Calculated properties

When Cs3 K7 Sn4 Te17 Zn4 (R3m, no. 160) (temperature: 300) is calculated with Boltzmann equation in PET-MAD, on a structure that the potential relaxed and DFT didn't, the κC/(κP + κC) at 300 K (phonon BTE, ML potential) is 53.00 %, the τ_4ph⁻¹/τ_tot⁻¹ for heat-carrying phonons at T = 300 K (machine-learned potential, Boltzmann equation) is 10.0 %, the phonon MFP at 50% of cumulative κL at 300 K from the Boltzmann transport equation with an MLIP is 14.7 nm, the aa component of the lattice thermal conductivity tensor at 300 K (phonon Boltzmann equation, ML interatomic potential) is 0.24 W/(m K), the lattice thermal conductivity along the b axis at 300 K from the Boltzmann transport equation with a machine-learning potential is 0.24 W/(m K) and the lattice thermal conductivity κL in the c direction at 300 K from the phonon BTE with a machine learning interatomic potential is 0.25 W/(m K).

In experiments on SnO2 (P42/mnm), the thermal conductivity is 55 W/(m K) (rutile, in the basal plane) and the thermal conductivity is 51.4 W/(m K) (tetragonal, single crystal, along c, 298 K, laser flash). When rutile tin dioxide (P4₂/mnm, no. 136) (temperature: 300) is calculated with Boltzmann equation in PET-MAD, on a structure that the potential relaxed and DFT didn't, the κC/(κP + κC) at 300 K (phonon BTE, ML potential) is 0.38 %, the τ_4ph⁻¹/τ_tot⁻¹ for heat-carrying phonons at T = 300 K (machine-learned potential, Boltzmann equation) is 4.7 %, the phonon MFP at 50% of cumulative κL at 300 K from the Boltzmann transport equation with an MLIP is 66.8 nm, the aa component of the lattice thermal conductivity tensor at 300 K (phonon Boltzmann equation, ML interatomic potential) is 37.42 W/(m K), the lattice thermal conductivity along the b axis at 300 K from the Boltzmann transport equation with a machine-learning potential is 37.42 W/(m K) and the lattice thermal conductivity κL in the c direction at 300 K from the phonon BTE with a machine learning interatomic potential is 59.20 W/(m K).

We ran Boltzmann equation in PET-MAD, on a structure that the potential relaxed and DFT didn't on Cs2 S3 Si2 Te2 (C2/c, no. 15) (temperature: 300) and found that its κC/(κP + κC) at 300 K (phonon BTE, ML potential) is 45.94 %, its τ_4ph⁻¹/τ_tot⁻¹ for heat-carrying phonons at T = 300 K (machine-learned potential, Boltzmann equation) is 12.2 %, its phonon MFP at 50% of cumulative κL at 300 K from the Boltzmann transport equation with an MLIP is 9.9 nm, its aa component of the lattice thermal conductivity tensor at 300 K (phonon Boltzmann equation, ML interatomic potential) is 0.25 W/(m K), its lattice thermal conductivity along the b axis at 300 K from the Boltzmann transport equation with a machine-learning potential is 0.21 W/(m K) and its lattice thermal conductivity κL in the c direction at 300 K from the phonon BTE with a machine learning interatomic potential is 0.22 W/(m K).

When GdBO3 (C2/c) (temperature: 300) is calculated with Boltzmann equation in PET-OMat, on a structure that the potential relaxed and DFT didn't, the κC/(κP + κC) at 300 K (phonon BTE, ML potential) is 7.24 %, the τ_4ph⁻¹/τ_tot⁻¹ for heat-carrying phonons at T = 300 K (machine-learned potential, Boltzmann equation) is 5.6 %, the phonon MFP at 50% of cumulative κL at 300 K from the Boltzmann transport equation with an MLIP is 51.9 nm, the aa component of the lattice thermal conductivity tensor at 300 K (phonon Boltzmann equation, ML interatomic potential) is 4.80 W/(m K), the lattice thermal conductivity along the b axis at 300 K from the Boltzmann transport equation with a machine-learning potential is 4.49 W/(m K) and the lattice thermal conductivity κL in the c direction at 300 K from the phonon BTE with a machine learning interatomic potential is 5.34 W/(m K).

We ran Boltzmann equation in PET-MAD, on a structure that the potential relaxed and DFT didn't on LuCuO2 (R-3m) (temperature: 300) and found that its κC/(κP + κC) at 300 K (phonon BTE, ML potential) is 0.53 %, its τ_4ph⁻¹/τ_tot⁻¹ for heat-carrying phonons at T = 300 K (machine-learned potential, Boltzmann equation) is 10.7 %, its phonon MFP at 50% of cumulative κL at 300 K from the Boltzmann transport equation with an MLIP is 88.7 nm, its aa component of the lattice thermal conductivity tensor at 300 K (phonon Boltzmann equation, ML interatomic potential) is 15.93 W/(m K), its lattice thermal conductivity along the b axis at 300 K from the Boltzmann transport equation with a machine-learning potential is 15.93 W/(m K) and its lattice thermal conductivity κL in the c direction at 300 K from the phonon BTE with a machine learning interatomic potential is 17.56 W/(m K).

We ran Boltzmann equation in PET-MAD, on a structure that the potential relaxed and DFT didn't on CsInSb2As2 (C2) (temperature: 300) and found that its κC/(κP + κC) at 300 K (phonon BTE, ML potential) is 3.95 %, its τ_4ph⁻¹/τ_tot⁻¹ for heat-carrying phonons at T = 300 K (machine-learned potential, Boltzmann equation) is 14.0 %, its phonon MFP at 50% of cumulative κL at 300 K from the Boltzmann transport equation with an MLIP is 16.3 nm, its aa component of the lattice thermal conductivity tensor at 300 K (phonon Boltzmann equation, ML interatomic potential) is 1.53 W/(m K), its lattice thermal conductivity along the b axis at 300 K from the Boltzmann transport equation with a machine-learning potential is 0.88 W/(m K) and its lattice thermal conductivity κL in the c direction at 300 K from the phonon BTE with a machine learning interatomic potential is 0.39 W/(m K).

In the lab, MgO (Fm-3m) shows a thermal conductivity of 36 W/(m K) (filler material). In the lab, MgO (cubic, Fm-3m) shows a thermal conductivity of 37.7 W/(m K) (311 K). We ran Boltzmann equation in PET-OMAD, on a structure that the potential relaxed and DFT didn't on MgO (P63/mmc) (temperature: 300) and found that its κC/(κP + κC) at 300 K (phonon BTE, ML potential) is 0.29 %, its τ_4ph⁻¹/τ_tot⁻¹ for heat-carrying phonons at T = 300 K (machine-learned potential, Boltzmann equation) is 6.7 %, its phonon MFP at 50% of cumulative κL at 300 K from the Boltzmann transport equation with an MLIP is 74.3 nm, its aa component of the lattice thermal conductivity tensor at 300 K (phonon Boltzmann equation, ML interatomic potential) is 50.91 W/(m K), its lattice thermal conductivity along the b axis at 300 K from the Boltzmann transport equation with a machine-learning potential is 50.91 W/(m K) and its lattice thermal conductivity κL in the c direction at 300 K from the phonon BTE with a machine learning interatomic potential is 121.17 W/(m K).

When Ge1 Li1 Ru1 V1 (F-43m, no. 216) (temperature: 300) is calculated with Boltzmann equation in PET-MAD, on a structure that the potential relaxed and DFT didn't, the κC/(κP + κC) at 300 K (phonon BTE, ML potential) is 1.24 %, the τ_4ph⁻¹/τ_tot⁻¹ for heat-carrying phonons at T = 300 K (machine-learned potential, Boltzmann equation) is 7.9 %, the phonon MFP at 50% of cumulative κL at 300 K from the Boltzmann transport equation with an MLIP is 41.3 nm, the aa component of the lattice thermal conductivity tensor at 300 K (phonon Boltzmann equation, ML interatomic potential) is 18.55 W/(m K), the lattice thermal conductivity along the b axis at 300 K from the Boltzmann transport equation with a machine-learning potential is 18.55 W/(m K) and the lattice thermal conductivity κL in the c direction at 300 K from the phonon BTE with a machine learning interatomic potential is 18.55 W/(m K).